Simulation summary

Mg4In34CrSnN40 [Pm] by r2SCAN => formation energy -0.17 eV/atom
ordered Ge0.5Si0.5P [R3m] by r2SCAN => ε_static (point-charge screening) 8.8
K3BaW4O12 [Im-3m] by r2SCAN => formation energy -2.40 eV/atom
Ca3AgSi3 [C2/m], (20-1) surface by RPBE => E_ads(N) from RPBE -0.42 eV
AcN2 [P3121] by r2SCAN => computed VBM–CBM gap 0.00 eV
BaBiO3 [Pm] by r2SCAN => total magnetic moment per atom 0.00 μB/atom
ordered In0.0625Ga0.9375As [P3m1] by r2SCAN => bulk modulus B 71 GPa
ScTc2 [Fd-3m] by r2SCAN => crystal density 7.94 g/cc, cohesive energy per atom 5.80 eV/atom, total DOS at the Fermi energy 0.916 per eV per atom
GdHf16V(CN2)9N18 [P3m1] by HSE06 => computed VBM–CBM gap 3.20 eV
Hf3Sn2N2 [P-3m1] by r2SCAN => total magnetic moment per atom 0.00 μB/atom
Mn5Bi [P4/nmm] by r2SCAN => bulk modulus B 30 GPa
CsRh2Sb2 [I4/mmm] by r2SCAN+rVV10 => crystal density 7.07 g/cc, formation energy ΔEcp relative to the most competing phases -50 meV per atom, cohesive energy per atom 4.14 eV/atom, total DOS at the Fermi energy 0.29 per eV per atom
MgIn8 [I4/mmm] by LDA => bulk modulus B 50 GPa
Pb3SnTe4 [Pmm2], (010) surface by r2SCAN+rVV10 => surface energy 0.35 J m⁻²
Ca3Sc8ThO16 [P21] by r2SCAN => computed VBM–CBM gap 0.00 eV
LaReO4(CO3) [P21] by HSE06 => computed lowest direct bandgap 4.82 eV
Mg2GeO4 [Imma] by HSE06 => computed lowest direct bandgap 5.11 eV, computed band gap including spin-orbit coupling 4.97 eV, crystal density 4.27 g/cc, formation energy ΔEcp relative to the most competing phases 44 meV per atom [expt.: Mg2GeO4 (olivine, Pnma): density 4.029 g/cm³ (single crystal, 298 K); Mg2GeO4 (spinel, Fd-3m): optical gap 5.1 eV (film, spectroscopic ellipsometry)]
Ni4Pt3 [R3] by r2SCAN => elongation of the equilibrium crystal shape 1, flatness of the equilibrium crystal shape 1.03, area-weighted mean surface energy from the Wulff construction 1.84 J m⁻², nanoparticle formation energy (size 5 nm) 0.125 eV/atom
NaZr5N7 [Cmcm] by HSE06 => computed VBM–CBM gap 0.79 eV
TaW3N6(010) surface [Pmn21] by r2SCAN => E_vac − EF 7.29 eV
MnFe3Ga [P21/m], (21-1) surface by r2SCAN => surface energy 1.92 J m⁻²
Tl3ScIn2Se6(100) surface [I4/mcm] by r2SCAN+rVV10 => surface energy 0.33 J m⁻²
MnRhPdIn(12-2) surface [P21/m] by r2SCAN => E_vac − EF 4.59 eV
Na2Ti2As2O [I4/mmm] by r2SCAN => E_surf for the lowest-energy termination of the most easily formed face 0.28 J m⁻²
BaSnTeSe [P4/nmm] by HSE06 => computed VBM–CBM gap 1.06 eV
AgHg2BS4 [I-42m] by r2SCAN => crystal density 6.45 g/cc, cohesive energy per atom 2.98 eV/atom
Se2S7 [P31] by r2SCAN+rVV10 => average volume per atom 29.1 A^3/atom
Ta2Se [C2/m] by r2SCAN => total magnetic moment per atom 0.00 μB/atom
HfTiSi3Se [Cmcm] by r2SCAN => formation energy -0.82 eV/atom
Ge8AsTe [Cmc21], (021) surface by r2SCAN+D4 (remark: may be polar) => surface energy 0.93 J m⁻²
Nb3Sn2C2 [R-3m] by PBEsol => formation energy -0.44 eV/atom
Ta2WC3(102) surface [Pnma] by r2SCAN => surface energy 2.91 J m⁻²